According to transition-state theory on rev-vdW-DF2//r2SCAN+rVV10, the reaction MoCp2H2 → MoH(C5H5)2* + H* (MoCp2H2 = bis(cyclopentadienyl)dihydridomolybdenum) at a full inhibitor layer of aniline (bound by aniline → C6H6N* + ½ H2; 2.7 per nm²), less one molecule per cell, on bare W(110) surface (surface cell area 1.48 nm², p = 10 Pa) (remark: not checked against measurements; from a constrained structure, not a true saddle; with estimated vibrations) has an Arrhenius parameter E_a for the rate constant from the adsorbed state at 250 °C of 0.40 eV, a log10 of the rate constant from the adsorbed state in s⁻¹ at 250 °C of 9.2 and a log10 of the reactive sticking coefficient at 250 °C of 0.0.
At the r2SCAN+rVV10 level, the reaction O-H* + Mo(MeCp)(CO)2(NO) → O-Mo(CO)2(NO)* + MeCpH (Mo(MeCp)(CO)2(NO) = dicarbonyl(methylcyclopentadienyl)(nitrosyl)molybdenum) at a full inhibitor layer of acetic acid (bound by AcOH + OH* → C2H3O2* + H2O; 3.4 per nm²), less one molecule per cell, on a-SiO2 with a surface OH coverage of 4.1 per nm² (slab cell with a surface area of 1.45 nm²) (remark: an unconfirmed saddle; one patch of a glass that a learned potential made; the slab has a lower form) shows a reacting H···C separation at the transition state of 1.89 Å, a reacting Mo···O separation at the transition state of 2.65 Å, a reacting O···H separation at the transition state of 0.99 Å, a minimum reacting Mo-C separation at the transition state among 5 of 2.46 Å and a reacting Mo-C distance at the transition state, longest of 5 of 3.21 Å.
According to r2SCAN+rVV10, the reaction O-H* + MoCl5 → O-MoCl4* + HCl on aminated m-HfO2(001) with 3.8 bridging NH2/nm² and 3.8 bridging OH/nm² (slab cell with a surface area of 1.06 nm²) (remark: this method missed its lab check on barriers; the slab has a lower form) has an energy of the transition state with respect to the separated reactants of -1.35 eV and a highest energy barrier from a minimum lying on the path itself of 1.03 eV.
According to transition-state theory on r2SCAN+rVV10, H2 adsorbed on a full inhibitor layer of butanoic acid (bound by nPrCOOH → C4H7O2* + ½ H2; 6.3 per nm²) on bare Ru(0001) (1.57 nm² cell) (remark: this method missed its lab check on layers' densities and losses) has an Arrhenius parameter E_a of molecular desorption at 250 °C of 0.39 eV, a base-10 logarithm of the Arrhenius A factor for non-dissociative desorption in s⁻¹ at 250 °C of 15.4, a decadic logarithm of the molecular desorption rate constant in s⁻¹ at 150 °C of 10.7, a decadic logarithm of the molecular desorption rate constant in s⁻¹ at 250 °C of 11.6, a decadic logarithm of the molecular desorption rate constant in s⁻¹ at 350 °C of 12.2 and a decadic logarithm of the molecular desorption rate constant in s⁻¹ at 450 °C of 12.6.
At the r2SCAN+rVV10 level, the reaction Ru(EtCp)2 → C14H17Ru* + H* (by C-H scission; Ru(EtCp)2 = bis(ethylcyclopentadienyl)ruthenium) at a full inhibitor layer of (dimethylamino)trimethylsilane (bound by SiMe3(NMe2) → SiC5H14N* + ½ H2; 2.0 per nm²) on bare Cu(100) (1.01 nm² cell) (remark: not checked against measurements) shows an energy of the transition state with respect to the separated reactants of 1.17 eV, an increase in TS energy caused by the inhibitor, relative to the uninhibited surface, each at its best site of 1.30 eV and a reaction energy to the adsorbed products, relative to the separated reactants of 0.60 eV.
According to transition-state theory on r2SCAN+rVV10, the reaction Ru(tmm)(CO)3 → Ru(tmm)(CO)2* + CO* (Ru(tmm)(CO)3 = tricarbonyl(trimethylenemethane)ruthenium) at a full inhibitor layer of 1,3-diisopropylimidazol-2-ylidene (bound by IiPr → C9H15N2* + ½ H2; 1.7 per nm²) on clean TiN(100) surface (surface cell area 1.78 nm², p = 10 Pa) (remark: not checked against measurements; from a constrained structure, not a true saddle; its electronic state is in doubt; with estimated vibrations) has an Arrhenius parameter E_a for the rate constant from the adsorbed state at 250 °C of 1.03 eV, a log₁₀ of the Arrhenius prefactor for the surface reaction starting from the adsorbed state, in s⁻¹, at 250 °C of 13.1, a log10 of the rate constant from the adsorbed state in s⁻¹ at 250 °C of 3.2, a log10(k_rev/s⁻¹) at 250 °C of 9.5 and a lg(r_f / s⁻¹) per site, reverse reaction excluded, T = 250 °C of -3.6.
According to r2SCAN+rVV10, the reaction ZnEt2 → C4H9Zn* + H* (by C-H scission; ZnEt2 = diethylzinc) at a full inhibitor layer of butanethiol (bound by BuSH → C4H9S* + ½ H2; 5.9 per nm²), less one molecule per cell, on bare Mo(110) surface (slab cell with a surface area of 1.54 nm²) (remark: not checked against measurements; other bonds change too) has a reaction energy to the adsorbed products, relative to the separated reactants of -1.99 eV.
At the r2SCAN+rVV10 level, tetrakis(dimethylamido)hafnium adsorbed on a full inhibitor layer of butylphosphonic acid (bound by BuPO3H2 → PC4H10O3* + ½ H2; 5.4 per nm²) on bare Co(0001) surface (slab cell with a surface area of 1.47 nm²) shows a smallest separation between an Hf atom of the molecule and an H atom of an inhibitor of 3.45 Å, a z(Hf, precursor) − z(top heavy atom, undisturbed layer) of 4.0 Å and a net Bader charge of the adsorbed molecule of 0.01 e.